DFT results

Q: What does r2SCAN+rVV10 give for PbFeO(BO3) (space group Pnma)?
A: The cohesive energy E$_{coh}$ is 5.62 eV per atom.